Simulation summary

GaNi₂Co₅ [Amm2, no. 38] by DFT (r2SCAN) => 4p orbital population per Ga atom (occupied states) 2.8, centre of gravity of the occupied Ga 4p states with respect to the Fermi energy -4.47 eV
Cu2AuAl [Pmmn] by DFT (r2SCAN) => 3d orbital population per Cu atom (occupied states) 9.8, centre of gravity of the occupied Cu 3d states with respect to the Fermi energy -3.18 eV, 5d orbital population per Au atom (occupied states) 9.6, centre of gravity of the occupied Au 5d states with respect to the Fermi energy -5.73 eV, 3p orbital population per Al atom (occupied states) 2.7, centre of gravity of the occupied Al 3p states with respect to the Fermi energy -4.25 eV